Computed values

| Formula | Space group | Theory | abs. cross section per particle volume (small sphere in water, 400–700 nm) [μm²/μm³] | abs. cross section per particle volume (small sphere in water, 700–1350 nm) [μm²/μm³] |
|---|---|---|---|---|
| Sr$_2$RhGe$_2$ | No. 12 | r2SCAN | 20 | 6.8 |
| Ca$_3$Cu$_2$In$_9$ | No. 71 | r2SCAN | 12 | 4.1 |
| PdCu$_6$Zn$_2$ | No. 71 | r2SCAN | 23 | 2.4 |
| Sr$_4$ZnFe$_3$O$_{12}$ | No. 229 | r2SCAN+U | 19 | 14 |